{"formula": "α-cristobalite SiO2(101) with 4.9 single silanols per nm²", "case": "reaction O-AlEt2* + H2 → O-AlHEt* + C2H6 (co-reactant's ligand exchange; following O-H* + AlEt3 → O-AlEt2* + C2H6; the grafted Al is bonded to one O and one OH of the surface), 1.63 nm² cell", "xc": "r2SCAN+rVV10", "remark": "not checked against measurements", "E(pre-reaction complex) − E(surface) − E(gas-phase reactant) [eV]": -0.08, "ΔE from infinitely separated reactants to infinitely separated products [eV]": -0.23, "net energy change from isolated reactants to isolated products at the most favorable site examined [eV]": -0.39, "pre-desorption reaction energy E_rxn (vs. separated reactants) [eV]": 0.13}